Calculated properties

RuZnCsF6 (space group Imma) was studied in r2SCAN shifted to the HSE06 gap, where its theoretical absorption onset relative to the band gap equals 0.31 eV, its lowest photon energy with direct absorption coefficient α_dir ≥ 10 μm⁻¹ equals 4.23 eV, its coefficient of direct absorption for 589 nm light equals 0.00 per μm and its ideal PCE at 0.5 μm absorber thickness (direct transitions only) equals 1.5 %.